K$_2$Mn$_2$O$_3$ (space group P4$_2$/nnm) by GGA-PBE → density 3.14 g/cm³, energy above competing phases 148 meV/atom, cohesive energy 3.99 eV/atom